DFT results

With HSE06+D3(BJ), we obtain for HgB2C8N8 in P-3m1 a shear modulus (Hill average) of 6.21 GPa, a Young's modulus (Hill average) of 16.60 GPa, an elastic constant C11 of 30.69 GPa, an elastic constant C12 of 17.05 GPa, an elastic constant C13 of 8.35 GPa and an elastic constant C33 of 26.16 GPa. Calculations on V4C3 in C2/m with vdW-DF3-opt1 yield a volume of 10 Å³/atom. Calculations on Fe6IrRh2Au3 in C2/m with optB86b-vdW yield a net moment of 1.7 μB/atom. With rev-vdW-DF2, we obtain for ZrSSe in P3m1 (+1% biaxial strain in the (0001) plane) an energy relative to the unstrained cell of 2.008 meV/atom and a mean in-plane stress, positive in tension of 1.366 GPa. Calculations on SnPb4SeTe4 in C2/m (+2% uniaxial strain along [001]) with GFN1-xTB (tight binding) yield an energy relative to the unstrained cell of 1.706 meV/atom and a uniaxial stress, positive in tension of 0.988 GPa. Calculations on SnGe2Te6 in C2/c with DFT-r2SCAN (remark: doubtful) yield a static permittivity of 14. Calculations on LaAlGa2O6 in R-3 with DFT-r2SCAN yield a hole mass (harmonic mean over directions) of 1.637 m_e. With PET-MAD-S 1.6 (machine-learned potential), we obtain for Ti4ZnInN2 in P-6m2 an elastic constant C44 of 91.97 GPa, a Poisson's ratio (Hill average) of 0.229, a longitudinal speed of sound in a polycrystal of 6.491 km/s, a transverse speed of sound in a polycrystal of 3.847 km/s and an elastic Debye temperature of 531.1 K. Calculations on Sn2Pb3GeTe6 in P1 with DFT-HSE06 yield an energy of formation of -0.3 eV/atom. With RPA@r²SCAN, we obtain for WIr in P4/mmm an energy of formation of -0.3 eV/atom. Calculations on Sr2Pd2SbAs in C2/m with DFT-PBEsol (remark: doubtful) yield a density of states within about 0.4 eV of the Fermi level of 0.628 states/eV per atom. Calculations on InGaPSb in P3m1 (-3% biaxial strain in the (0001) plane, other dimensions held) with DFT-r2SCAN yield a mean distance to the nearest neighbour of 2.513 Å, a shortest distance from In to its first shell of neighbours of 2.519 Å and a longest distance from In to its first shell of neighbours of 2.695 Å. Calculations on Ti3Pt3Ge2Sn in I-4m2 with WC yield an energy of formation of -0.9 eV/atom. Calculations on Sr4CdHgAs4 in Cm (+0.5% biaxial strain in the (001) plane) with PET-OMat-S (machine-learned potential) yield a lowest optical phonon at the zone centre (negative if imaginary) of 43.89 cm⁻¹. Calculations on MgGa2Se4 in P-42m with PBEsol+D3 yield a lowest optical phonon at the zone centre (negative if imaginary) of 73.16 cm⁻¹. With Stillinger-Weber (force field), we obtain for Cd2HgZnTe4 in P3m1 (+6.75% shear strain between [0001] and [11-20]) a lowest optical phonon at the zone centre (negative if imaginary) of 31.39 cm⁻¹.